Within hybrid DFT (HSE06), L12 TiRh3(111) (slab thickness = 13.2 Å) is found to have a work function of 4.49 eV. PbHfO3(010) (No. 11) (slab thickness = 10.3 Å) was studied in LAK, where its ionization energy equals 5.31 eV.